{"compound": "trigonal CeH2P2O6", "space_group": "P-3m1, trigonal", "system": "two-dimensional structure, 3-layer slab", "method": "HISS", "electron affinity [eV]": 4.43}
{"compound": "tetragonal CdMgS2", "space_group": "P-4m2, tetragonal", "system": "(100) slab, 6.1 Å thick film", "method": "r2SCAN+D4", "electron affinity [eV]": 3.47}
{"compound": "monoclinic ScSe2", "space_group": "C2/m, monoclinic", "system": "(001) slab, 20.9 Å thick film", "method": "TASK", "electron affinity [eV]": 3.99}
{"compound": "rhombohedral Hg2Cd3Se5", "space_group": "R3m, rhombohedral", "system": "(11-20) slab, 4.3 Å thick film", "method": "DFT-r2SCAN", "electron affinity [eV]": 3.92}
{"compound": "monoclinic Cd3Mg2S2Se3", "space_group": "Cm, monoclinic", "system": "(010) slab, 8.4 Å thick film", "method": "DFT-HSE06", "electron affinity [eV]": 3.67}
{"compound": "monoclinic Ga2In2SSe3", "space_group": "Pm, monoclinic", "system": "two-dimensional structure, 2-layer slab", "method": "HSEsol", "remark": "doubtful", "electron affinity [eV]": 4.31}
{"compound": "monoclinic AlGa2AsTe3", "space_group": "Cm, monoclinic", "system": "(010) slab, 8.2 Å thick film", "method": "MS0", "electron affinity [eV]": 4.10}
{"compound": "NaF3", "space_group": "R-3m", "system": "(11-20) surface, 5.6 Å film", "method": "DFT-HSE06", "electron affinity [eV]": 4.97}
{"compound": "HfTi2Te6", "system": "neutral Hf vacancy in a sheet, 36-atom cell", "method": "HSE12s", "remark": "doubtful", "electron affinity [eV]": 5.13}
{"compound": "ilmenite-type zinc metagermanate", "system": "(10-11) slab, 4.1 Å thick film", "method": "DFT (LDA)", "electron affinity [eV]": 4.15}
{"compound": "CaSr2I6", "system": "neutral Ca vacancy (VCa) in a sheet, calculated in a cell of 45 atoms", "method": "DFT-HSE06", "electron affinity [eV]": 5.60}
{"compound": "BaCaSn", "space_group": "Pnma", "system": "(001) surface, 9.6 Å film", "method": "DFT-r2SCAN", "electron affinity [eV]": 1.86}
{"compound": "monoclinic Pb6S2SeTe3", "space_group": "C2/m, monoclinic", "system": "(010) slab, 13.2 Å thick film", "method": "DFT (LDA)", "electron affinity [eV]": 4.05}
{"compound": "ZnSnO3", "space_group": "Pnc2", "system": "(010) surface, 7.8 Å film", "method": "HISS", "electron affinity [eV]": 3.80}
{"compound": "monoclinic SnZrS4", "space_group": "P21/m, monoclinic", "system": "two-dimensional structure, 2-layer slab", "method": "TASK", "electron affinity [eV]": 5.04}
{"compound": "orthorhombic Mn2CrSrF8", "space_group": "Cmmm, orthorhombic", "system": "(100) slab, 10.5 Å thick film", "method": "DFT-HSE06", "remark": "not the ground state", "electron affinity [eV]": 2.73}